Simulation summary

With ωB97X-D3(BJ), we obtain for the product complex (PC) for the ligand exchange RuCl4(g) + AlH(CH3)2(g) → RuHCl3(g) + Al(CH3)2Cl(g) (singlet state) (remark: a ground state's spin is unsure; spin-contaminated) a relative entropy at 298 K and 1 bar (vs. separated reactants) of -168.9 J/(mol K).